{"compound": "gas-phase reaction Mg(OMe)2 → MgH(OMe) + HCHO", "method": "PBE0-D3(BJ)", "imaginary frequency of the transition state (absolute value) [cm^-1]": 290, "d_TS(C-H), breaking bond [angstrom]": 2.447, "d_TS(Mg-O), breaking bond [angstrom]": 2.133, "length of the incipient Mg-H bond at the first-order saddle point [angstrom]": 1.747}
{"compound": "amorphous multicomponent oxide with In, Ga and Zn cations in a mole ratio of 5:1:3", "system": "In atom (neighbours O at 2.15, 2.15, 2.23, 2.24 and 2.32 Å; nearest metal Ga at 2.98 Å; 2.12 Å from the defect) with the most spin in its sphere at an O vacancy (charge +1; the missing O was bonded to 2 In and 2 Zn; nearest metals Zn at 1.7 Å, In at 2.1 Å, In at 2.2 Å, Zn at 2.9 Å and Zn at 3.4 Å)", "method": "LAK on r2SCAN geometries", "remark": "a learned potential made the glass; the structure isn't a minimum in HSE06; it may ionize in a larger cell; this form is never the stable one in HSE06", "s-projected atomic spin population (PAW sphere) [electrons]": 0.049, "α minus β p-electron population in the atom's PAW sphere [electrons]": 0.040, "local d spin magnetization in the PAW sphere [electrons]": 0.009}
{"compound": "gaseous BCl2(OPh)", "system": "name: dichloro(phenoxy)borane", "method": "r2SCAN-D4//ωB97X-D3(BJ)", "remark": "not checked against measurements", "vertical IE [eV]": 9.06, "adiabatic ionization potential [eV]": 8.62, "adiabatic electron affinity (AEA) [eV]": 0.35, "vertical detachment energy of the anion [eV]": 1.79}
{"compound": "one Al atom on free-standing pristine monolayer 1H-MoS2, at 6% biaxial tension", "method": "rev-vdW-DF2 on r2SCAN+rVV10 geometries", "remark": "the same calculation in r2SCAN+rVV10 missed its lab check", "binding energy at the most stable site, relative to the free atom (positive = bound) [eV]": 2.31, "penetration transition-state energy vs. free atom [eV]": -0.56}
{"compound": "Ta", "space_group": "Im-3m, no. 229", "system": "substitutional indium", "method": "RPBE + defect scattering theory", "Δρ_0/c in the dilute limit [μΩ cm per at.%]": 6.28}
{"compound": "wz-ZnO with a cation-site Be concentration of 33.3%", "system": "zero stress, single Zn32Be16O48 SQS, lowest-energy unconstrained switching path found, 48 f.u. reversed", "method": "r²SCAN", "remark": "not checked against measurements", "activation barrier for ferroelectric switching [meV per formula unit]": 52.5}
{"compound": "all-amorphous La2O3-on-SiO2 stack", "system": "O atom (bonded to 4 La at 2.35 to 2.65 Å; 5.6 Å into the amorphous La2O3 from the interface) in a stack", "method": "HSE06 ΔSCF", "remark": "atoms' shifts narrowly missed their lab check; one small model of the interface", "O 1s binding energy shift relative to the average inside the amorphous La2O3 [eV]": -0.01}
{"compound": "amorphous SiO2 with 4.1 Si-CH3 per nm²", "system": "O atom (in OH; bonded to H, and to C of the surface; donating an H bond to O) of reacted O3 (split into CH3O (with CH3 from the slab, with no bond to the surface) and O2 (on C and Si)), coverage 0.69 per nm²", "method": "r2SCAN+rVV10", "remark": "one small patch, and a learned potential made the glass; other products may be lower", "r(O-H) [angstrom]": 0.97, "O–C bond length to the surface [angstrom]": 1.37, "H···O distance of the donated hydrogen bond [angstrom]": 2.12, "height above the topmost non-hydrogen atom of the adsorbate-free surface [angstrom]": -1.1}
{"compound": "bare copper(111)", "system": "RuO4 adsorbed on a full inhibitor layer of 1,2,4-triazole (bound by triazole → C2H2N3* + ½ H2; 5.4 per nm²), less one molecule per cell,, in-plane cell area 1.48 nm²", "method": "r2SCAN+rVV10", "remark": "not checked against measurements; the inhibitors move aside, over an unknown barrier", "molecular adsorption energy (negative if bound) [eV]": -3.45}
{"compound": "polar Pca2₁ ZrO2 with cation-site fractions of 6.25% Lu and 6.25% Nb", "system": "no applied stress, one quasirandom Zr28Lu2Nb2O64 supercell, single-domain homogeneous reversal by way of the T phase (P4_2/nmc)", "method": "r²SCAN", "remark": "not checked against measurements", "activation barrier for ferroelectric switching [meV per formula unit]": 33.8, "ΔE(reversed − initial), same dopant site occupancy [meV per formula unit]": -2.2, "ferroelectric polarization P_s along c, half of the total reversal 2P_s [μC/cm2]": 51.5}
{"compound": "InGaZnO4 in the amorphous phase", "system": "O atom (bonded to 3 In and 1 Zn; 3.93 Å from the defect) at interstitial H (charge -1; as H on metal; nearest metals Zn at 1.6 Å, Ga at 1.8 Å, Ga at 2.7 Å, In at 3.1 Å and Ga at 3.3 Å)", "method": "LAK on r2SCAN geometries", "remark": "such values missed their lab check; a learned potential made the glass; usually not the lowest form at this charge", "oxygen-17 quadrupolar coupling C_Q [MHz]": -2.83}
{"compound": "bulk Al0.67Sc0.33N in the B4 (wurtzite) phase", "system": "ordered alloy with zigzag chains of the rarer cation, at +1% biaxial strain in its (0001) plane", "method": "TASK on r2SCAN+rVV10 geometries", "remark": "not checked against measurements", "calculated VBM–CBM gap [eV]": 3.65}